| Crystal | Symmetry | Case | Functional | Remark | Result |
|---|---|---|---|---|---|
| wurtzite aluminum nitride | - | complex of a gallium substitutional on aluminum and a sulfur substitutional on nitrogen (Ga_Al–S_N), spin-1/2 center with charge 0, near-Cs symmetry | DD-PBE0 on HSE06 geometries | - | combined contribution of all aluminum atoms to the net spin magnetisation 0.28 electrons; combined contribution of all gallium atoms to the net spin magnetisation 0.29 electrons; combined contribution of all nitrogen atoms to the net spin magnetisation 0.43 electrons; combined contribution of all sulfur atoms to the net spin magnetisation 0.00 electrons |
| α-Al2O3 | R-3c | Ge on Al's site next to N on O's site, charge -1, spin 1/2, about C1 symmetry | DD-PBE0 on HSE06 geometries | this charge is never the stable one | combined contribution of all aluminum atoms to the net spin magnetisation 0.02 electrons; combined contribution of all germanium atoms to the net spin magnetisation 0.43 electrons; combined contribution of all nitrogen atoms to the net spin magnetisation 0.10 electrons; combined contribution of all oxygen atoms to the net spin magnetisation 0.45 electrons |